First-principles data

He + Rb system (two neutral atoms in free space), lowest-energy electronic solution found, vs. two non-interacting atoms
functional: scalar-relativistic ωB97M-V
remark: not checked against measurements
two-body interaction energy at 2.2 Å separation: 0.459 eV
two-body interaction energy at 2.4 Å separation: 0.265 eV
two-body interaction energy at 2.6 Å separation: 0.171 eV
two-body interaction energy at 2.8 Å separation: 0.121 eV
two-body interaction energy at 3 Å separation: 0.092 eV
two-body interaction energy at 3.25 Å separation: 0.068 eV

antipolar orthorhombic (Pbca) ZrO2 with La on 12.5% of the cation sites and compensating vacancies on 3.12% of the O sites, with the dopants clustered on neighbouring sites, fully relaxed Zr₂₈La₄O₆₂ supercell
functional: HSE06 on r²SCAN+rVV10 geometries
remark: not checked against measurements; the polar phase is strongly distorted
offset of the highest occupied level from that of the polar Pca2_1 phase, aligned at the anions: 0.10 eV
CBO with respect to the polar Pca21 phase, aligned at the anions: 0.14 eV

hydroxylated m-HfO₂(1̄11) with terminal and bridging OH coverages of 2.3 and 2.3 nm⁻², Si atom (bonded to 3 O and C, and to O of the surface) of intact adsorbed SiPh(OMe)3, adsorbate coverage of 0.76 per nm²
functional: PBEsol ΔSCF on r²SCAN+rVV10 geometries
remark: not checked against measurements
core-level Si 2p3/2 binding-energy shift (relative to Si bonded to 3 O and C in gaseous SiPh(OMe)3): -0.02 eV

amorphous silicon oxycarbide with 9% C and no H (modelled as Si42C10O64), one CO molecule, at one cell's lowest site, centred 3.15 Å from the nearest atom of the undisturbed glass, closest contact C to O 2.96 Å
functional: r²SCAN+rVV10
remark: not checked against measurements; the glass is a bond-switching model; for the intact gas, which may also react with the glass
ΔE_sol (free gas → dissolved state, negative if exothermic): -0.32 eV
zero-point energy (ZPE) contribution to the energy of solution: 0.03 eV

amorphous HfSiO4, reaction Hf-O + H2 → Hf-H + H-O of one molecule with one Hf-O bond, at the bond with the lowest transition state found
functional: rev-vdW-DF2 on r²SCAN+rVV10 geometries
remark: barely checked against measurements; a learned potential made the glass; probably about 0.2 eV too low, to judge by coupled cluster on molecules; the search is unsure in glasses with a metal; the attacked bond doesn't fully break
barrier height from the molecule's lowest-energy configuration adjacent to the bond: 1.00 eV

thermal ALD of RuAl on Al-terminated RuAl(100) using RuCl₄ and then AlH(CH₃)₂, doses: 10 Pa for 2 s then 100 Pa for 10 s, with 5 s purges
functional: a mean-field microkinetic model on rev-vdW-DF2 (worse than guessing on published processes)
remark: this model missed its lab check; growth from the precursor alone may be false; unlimited, CVD-like growth from an endless supply of gas, off the film's composition; the amount may depend on the film's assumed reach; the co-reactant alone keeps depositing its own metal; the outcome rests on a by-product's vapour pressure, which is very unsure
net Al growth per cycle at 400 °C: 2000 atoms/nm²
net Ru growth per cycle at 400 °C: 17 atoms/nm²

YNiGa intermetallic in Pnma, no. 62, DFT-r2SCAN optimised structure, b_0 < a_0 < c_0
functional: LAK + Boltzmann transport with a constant mean free path
remark: not checked against measurements
transverse orbital magnetoresistance Δρ/ρ at Bλ = 100 T nm (averaged over three axes): 2.1 %
transverse orbital magnetoresistance Δρ/ρ at Bλ = 1000 T nm (averaged over three axes): 46 %
longitudinal orbital magnetoresistance Δρ/ρ at Bℓ = 100 T nm, averaged over three axes: 1.3 %
longitudinal orbital magnetoresistance Δρ/ρ at Bℓ = 1000 T nm, averaged over three axes: 25 %

hybrid organosilica glass (SiCOH) with CH₂ substituted for one in four bridging oxygens (simulation cell Si₃₂C₁₆O₄₈H₃₂), one Kr atom, at the diffusion bottleneck of one supercell, ring containing 8 Si, 3 C and 5 O, centred 1.83 Å from the nearest atom of the undistorted network, closest approach Kr···H 2.37 Å
functional: transition-state theory on r²SCAN+rVV10
remark: not checked against measurements; the glass is a bond-switching model; uncertain by an order of magnitude or more; a real film may be far more permeable
decadic logarithm of the gas permeability coefficient in mol·m⁻¹·s⁻¹·Pa⁻¹ for that cell at infinite dilution and 200 °C: -24.0
decadic logarithm of the gas permeability coefficient in mol·m⁻¹·s⁻¹·Pa⁻¹ for that cell at infinite dilution and 400 °C: -21.1

thermal atomic layer deposition of Mo on Mo(321) using Mo(C₆H₆)₂, O₂ and H₂, pulsed in that order, doses: 10 Pa for 2 s then 100 Pa for 10 s then 100 Pa for 10 s, with 5 s purges
functional: a mean-field microkinetic model on optB88-vdW//rev-vdW-DF2 (worse than guessing on published processes)
remark: this model missed its lab check; every site acts as a step edge in the model; the precursor already loosens a ligand as it lands; the model has no sink for the precursor's carbon, so any that stays limits growth; saturation is unsure, as dense layers rebuild the surface; near this end, the lack of growth may be false, as a ligand can't leave in the model
lower bound of the atomic layer deposition temperature window, scanned over 50–400 °C: 350 °C

amorphous In-Ga-Zn oxide (In:Ga:Zn = 1:1:2), Zn atom (bonded to 4 O; 3.77 Å from the defect) at an O vacancy holding two H (charge +2; as one H on metal and a hydroxyl; the missing O was bonded to 2 In and 2 Zn; nearest metals In at 2.0 Å, Zn at 2.5 Å, In at 2.8 Å, Zn at 3.1 Å and Zn at 3.5 Å)
functional: r2SCAN
remark: such values missed their lab check; a learned potential made the glass
⁶⁷Zn quadrupole coupling C_Q (eQV_zz/h): -18.6 MHz
electric-field-gradient (EFG) asymmetry η: 0.89

the gas-phase silylation CrO2Cl2 + SiH4 → CrO2(SiH3)Cl + HCl
functional: transition-state theory with Eckart tunneling on ωB97M-V//ωB97X-D3(BJ)
remark: not checked against measurements; a lower saddle may exist
log10 of the high-pressure-limit rate constant (cm³ molecule⁻¹ s⁻¹) at 100 °C: -35.0
log10 of the high-pressure-limit rate constant (cm³ molecule⁻¹ s⁻¹) at 200 °C: -30.4
log10 of the high-pressure-limit rate constant (cm³ molecule⁻¹ s⁻¹) at 300 °C: -27.3
log10 of the high-pressure-limit rate constant (cm³ molecule⁻¹ s⁻¹) at 400 °C: -25.1

trimethylsilyl-passivated SiO₂ (101) surface (α-cristobalite model) with 2.4 ≡Si-O-SiMe3 and 2.4 OH per nm², etch step (*O)Si(CH3)3 + HF(g) + HF(g) → *OH + HF(g) + SiF(CH3)3(g) (HF breaking the last Si-O back bond, with a second HF as the proton's relay), in-plane supercell area: 1.63 nm2
functional: r²SCAN+rVV10
zero-point energy correction to the activation barrier, relative to the adsorbed state: -0.02 eV
zero-point energy correction to the transition-state energy, relative to the separated reactants: 0.15 eV
zero-point correction to the co-adsorption energy of both molecules before reaction: 0.17 eV
ZPVE correction to ΔE_rxn (separated products relative to separated reactants): 0.03 eV

Ne + Pt system (two neutral atoms in free space), energies in the center-of-mass system, collision at zero impact parameter, lowest state found
functional: scalar-relativistic CCSD(T)
remark: not checked against measurements; lacks spin-orbit coupling, which matters here
minimum approach distance at an energy of 1 eV: 1.974 Å
minimum approach distance at an energy of 3 eV: 1.688 Å
minimum approach distance at an energy of 10 eV: 1.438 Å
minimum approach distance at an energy of 30 eV: 1.218 Å
minimum approach distance at an energy of 100 eV: 0.969 Å

clean GaN(101̄0) slab, surface Ga atom (bonded to 3 N, and to O of the adsorbate; 0.1 Å above the adsorbate-free surface's top heavy atom) beside reacted EtOH (split into C2H5O (on Ga) and H (on N)), adsorbate coverage of 1.01 per nm²
functional: r²SCAN ΔSCF on r²SCAN+rVV10 geometries
remark: its lab check passed, but had no case like this; its calibration, in a metal, may not carry over; other products may be lower
Ga 2p3/2 binding energy (referenced to the vacuum level of the adsorbate-free surface, calibrated to one measured line): 1121.74 eV

InGaZnO₄:Zr (R3m, 25% substitution on the Ga site, [Zr] = 3.1×10²¹ cm⁻³), crystalline, Ga and Zn in distinct layers, ordered neutral dopants, lattice constants fixed at pristine r2SCAN values, SOC neglected
functional: HSE06 on r²SCAN geometries
remark: this method missed its lab check; the Fermi level is uncertain
E_F − E_V: 4.959 eV
increase in the optical absorption threshold energy: 1.970 eV

the reaction TaI2* + H* → TaI* + HI* on N-terminated ε-TaN(10-11)
functional: RPBE//rev-vdW-DF2
remark: this method puts whole depositions too far uphill
ΔE_rxn (species adsorbed separately): 1.98 eV

MoI₂(a) → MoI(a) + I(a) on the Si-terminated (112) face of the tetragonal polymorph of MoSi₂
functional: harmonic transition-state theory on r²SCAN+rVV10//rev-vdW-DF2
remark: the same calculation in rev-vdW-DF2 missed its lab check on barriers
log₁₀ of the forward rate constant k_f (s⁻¹) at 200 °C: 7.6
log₁₀ of the forward rate constant k_f (s⁻¹) at 300 °C: 8.4
log₁₀ of the forward rate constant k_f (s⁻¹) at 400 °C: 9.0
log10 of the reverse reaction rate per site in s⁻¹ at unit coverages and 300 °C: 10.3

otherwise hydrogen-terminated Si(110) surface, reaction SiH2Cl2(g) → SiH2Cl* + Cl* (dissociative adsorption) at two bonded surface atoms (bare Ge and bare Ge), 1.25 nm² simulation cell
functional: transition-state theory on HSE06-D3(BJ)//r²SCAN+rVV10 with a CCSD(T) cluster correction
remark: r2SCAN+rVV10 missed its lab check on barriers
log rate (base 10, s⁻¹ per free site) with the gas at 1 Torr as the initial state, at 400 °C: 0.1
log rate (base 10, s⁻¹ per free site) with the gas at 1 Torr as the initial state, at 600 °C: 0.4
log rate (base 10, s⁻¹ per free site) with the gas at 1 Torr as the initial state, at 800 °C: 0.6
log rate (base 10, s⁻¹ per free site) with the gas at 1 Torr as the initial state, at 1000 °C: 0.8
log10[k(400 °C)/s⁻¹], starting from the adsorbed state: 8.2
log10[k(600 °C)/s⁻¹], starting from the adsorbed state: 9.0

reaction SiH(OH)⁺(g) → SiH(g) + OH⁺(g)
functional: ωB97M-V//ωB97X-D3(BJ)
remark: not checked against measurements
0 K dissociation energy: 9.44 eV

a-InGaZnO₄ at a low density of 5.53 g/cm³, O atom (bonded to 1 In, 1 Ga and 1 Zn; 2.64 Å from the defect) at an O vacancy (charge +2; the missing O was bonded to 2 In, 1 Ga and 1 Zn; nearest metals Ga at 2.0 Å, Zn at 2.0 Å, In at 2.2 Å, In at 2.7 Å and In at 2.8 Å)
functional: HSE06 on r²SCAN geometries
remark: such values missed their lab check; a learned potential made the glass
¹⁷O quadrupole coupling constant (C_Q): 5.97 MHz

(2×2) oxygen-covered Ru(0001) surface (¼ ML in threefold hcp sites), aniline adsorbed, 1.01 nm² surface unit cell, gas-phase pressure of 10 Pa
functional: transition-state theory on r²SCAN+rVV10
remark: not checked against measurements
log₁₀ of the equilibrium fractional surface coverage of the undissociated molecule at 250 °C, reactions excluded: 0.0

pristine β-Si₃N₄(101̄0)
functional: PBEsol ΔSCF on r²SCAN+rVV10 geometries
remark: its lab check passed, but had no case like this
binding energy E_b of the 2p3/2 level of interior silicon approximately 2 Å deep (with respect to the vacuum level, aligned to one measured peak): 107.27 eV
binding energy E_b of the 1s level of interior nitrogen approximately 2 Å deep (with respect to the vacuum level, aligned to one measured peak): 403.66 eV

bare TiN(100), reaction SiMe(NMe2)3 → SiMe(NMe2)2* + NMe2* (SiMe(NMe2)3 = tris(dimethylamino)(methyl)silane), 1.16 nm² cell
functional: rev-vdW-DF2//r²SCAN+rVV10
remark: r2SCAN+rVV10 missed its lab check on barriers
energy barrier with respect to the adsorbed state: 0.56 eV
ΔE_TS (vs. separated reactants): -0.44 eV

gaseous MoClBr, name: bromochloromolybdenum
functional: PBE0-D3(BJ)//ωB97X-D3(BJ)
remark: not checked against measurements
vertical ionization potential: 8.69 eV
AIE: 8.53 eV
EA_v: 1.83 eV
adiabatic EA: 2.49 eV
vertical electron detachment energy of the anion: 2.82 eV

zincblende SiC, point defect Cᵢ, 3C polytype, charge +1, spin 1/2, about D2 symmetry, nucleus: Si with 4 C at 1.83 to 1.87 Å, 1.83 Å from the atom with the most spin, mean of 4 alike
functional: HSE06
Voronoi spin population of the atom: 0.028 electrons
s-orbital spin population in the atom's PAW sphere: 0.005 electrons
integrated p spin density inside the atomic PAW sphere: 0.010 electrons
d-projected spin magnetization within the atom's PAW sphere: 0.008 electrons

one added water molecule (whole or as two hydroxyls) in amorphous In-Ga oxide (In:Ga = 1:1), mean over near-void sites
functional: HSE06
remark: a learned potential made the glass; not checked against measurements, and a related check on crystals missed
energy of the dissociated state (two OH groups) relative to the molecular state: -0.35 eV

gas-phase dissociative electron attachment e⁻ + GeCl3(OtBu) → GeCl2(OtBu) + Cl⁻
functional: PBE0-D3(BJ)//ωB97X-D3(BJ)
remark: not checked against measurements
0 K thermochemical threshold energy: 0.27 eV

gas-phase ion-pair formation e⁻ + Mo(NtBu)F → Mo(NtBu)⁺ + F⁻ + e⁻
functional: PBE0-D3(BJ)//ωB97X-D3(BJ)
remark: not checked against measurements
0 K thermochemical threshold energy: 8.81 eV

monoclinic (P21/c) ZrO2 with Ti on 9.38% of the cation sites, stress-free, one quasi-random Zr29Ti3O64 cell
functional: LDA
mean static dielectric constant at fixed strain: 21.0
smallest principal component of the clamped static dielectric tensor: 16.7
intermediate principal clamped static permittivity ε^S: 22.1
largest principal static ε_r at constant strain: 24.2

the gas-phase dissociative electron attachment e⁻ + AlMe2(O2CH) → AlMe2 + O2CH⁻
functional: ωB97M-V//ωB97X-D3(BJ)
remark: not checked against measurements
0 K thermochemical threshold energy: 2.65 eV

cubic Sc₂O₃, point defect Al_Sc, lowest-energy configuration for each charge state
functional: HSE06
remark: the supercell may bias an open shell's anisotropy; its two charges lie on unlike sites or axes; not checked against measurements
ε(+1/0) − E_VBM at ΔV/V = -1.5% (hydrostatic): 0.451 eV
ε(+1/0) − E_VBM at ΔV/V = +1.5% (hydrostatic): 0.530 eV
(+1/0) transition level above the valence band maximum under -2% biaxial (001) in-plane strain, for the lowest-energy orientation: 0.456 eV
(+1/0) transition level above the valence band maximum under +2% biaxial (001) in-plane strain, for the lowest-energy orientation: 0.523 eV
thermodynamic transition level (+1/0) relative to the valence band maximum, uniaxial stress along [110] giving -1% strain, energetically preferred orientation: 0.476 eV
thermodynamic transition level (+1/0) relative to the valence band maximum, uniaxial stress along [110] giving +1% strain, energetically preferred orientation: 0.499 eV

[RuO₂F₂(H₂O)](aq), trigonal bipyramidal, triplet
functional: B3LYP-D4/C-PCM with no outer waters
bond length r(O-H) at the H bearing the most positive charge: 0.975 Å
ZPE: 94.5 kJ mol⁻¹
ligancy of Ru: 5